Simulation summary

1. cobalt disilicide (CoSi$_{2}$), slab cut parallel to the (111) plane, roughly 9 angstroms thick: DFT-PBEsol average DOS within approximately ±0.2 eV of the Fermi level 0.653 states/eV per atom
2. PdAuSn8 (space group C222), (010) surface, 11.7 Å film: DFT-PBE (remark: doubtful) average DOS within approximately ±0.2 eV of the Fermi level 0.454 states/eV per atom
3. Fe2Ni3, (100) film, about 7 Å thick ({211} on the underlying cubic axes), with Co for the outermost Ni: DFT (r2SCAN) average DOS within approximately ±0.2 eV of the Fermi level 0.904 states/eV per atom, electron spin polarization in an energy window around E$_{F}$ -66.87 %, highest spin moment of any atom 3.069 Bohr magnetons
4. rock-salt InN (space group Fm-3m), (001) surface, 4.7 Å film: optB88-vdW average DOS within approximately ±0.2 eV of the Fermi level 0.264 states/eV per atom
5. (10$\bar{1}$0)-oriented Li$_{5}$Mg surface (space group P$\bar{6}$2m, hexagonal), 18.3 Å thick film: DFT-PBEsol average DOS within approximately ±0.2 eV of the Fermi level 0.500 states/eV per atom
6. IrPtSi$_{2}$ (space group Pmc2$_{1}$, orthorhombic): DFT (LDA) average DOS within approximately ±0.2 eV of the Fermi level 0.149 states/eV per atom
7. (010)-oriented FePdNi surface (space group Imm2, orthorhombic), 5.3 Å thick film: DFT (LDA) average DOS within approximately ±0.2 eV of the Fermi level 1.243 states/eV per atom, electron spin polarization in an energy window around E$_{F}$ -67.67 %, highest spin moment of any atom 2.981 Bohr magnetons
8. Cs2NF, (100) film, about 7 Å thick (on the ordered crystal's own axes), with K for the outermost Cs: PW91 average DOS within approximately ±0.2 eV of the Fermi level 0.911 states/eV per atom
9. CoFe, slab cut parallel to the (110) plane, roughly 10 angstroms thick: DFT-PBEsol average DOS within approximately ±0.2 eV of the Fermi level 0.648 states/eV per atom, electron spin polarization in an energy window around E$_{F}$ -52.69 %, highest spin moment of any atom 2.824 Bohr magnetons
10. (10$\bar{1}$0)-oriented AuCuSn$_{2}$ surface (space group P$\bar{3}$m1, trigonal), 7.3 Å thick film: WC average DOS within approximately ±0.2 eV of the Fermi level 0.622 states/eV per atom
11. CoNi2Cu (space group Pmm2), (110) surface, 6.0 Å film: DFT-PBEsol average DOS within approximately ±0.2 eV of the Fermi level 1.274 states/eV per atom, electron spin polarization in an energy window around E$_{F}$ -71.90 %, highest spin moment of any atom 1.776 Bohr magnetons
12. VReSi4 (vanadium rhenium silicide) (space group C2/m): DFT-PBEsol average DOS within approximately ±0.2 eV of the Fermi level 0.149 states/eV per atom
13. Nb$_{2}$CTe (space group Imm2, orthorhombic): DFT-PBE average DOS within approximately ±0.2 eV of the Fermi level 0.352 states/eV per atom, average Fermi velocity 3.072 10⁵ m/s
14. (010)-oriented Ti$_{2}$CuAl$_{3}$ surface (space group Cm, monoclinic), 3.8 Å thick film: DFT-PBE average DOS within approximately ±0.2 eV of the Fermi level 1.201 states/eV per atom
15. (001)-oriented γ-TiCu surface (space group P4/nmm, tetragonal), 5.9 Å thick film: DFT-PBE average DOS within approximately ±0.2 eV of the Fermi level 2.384 states/eV per atom
16. (110)-oriented L10 NiZn surface (space group P4/mmm, tetragonal), 3.8 Å thick film: DFT-PBEsol (remark: doubtful) average DOS within approximately ±0.2 eV of the Fermi level 0.519 states/eV per atom